Computed values

[HISS] MnP-type palladium monosilicide, gallium-for-palladium substitution, 1 in 16: density of states within about 0.4 eV of the Fermi level = 0.240 states/eV per atom
[PBEsol] P1 Pd2 (space group Cmc21): energy of formation = -0.5 eV/atom
[BEEF-vdW] Si11C (space group P3m1), B substituting for C, 1 in 4 (remark: doubtful: it includes the strain energy of another functional's geometry): substitution energy = -1.0 eV
[HSE06] As2 Ba3 Ca3 P4 (space group P-62m), antimony-for-arsenic substitution, 1 in 6: substitution energy = 0.3 eV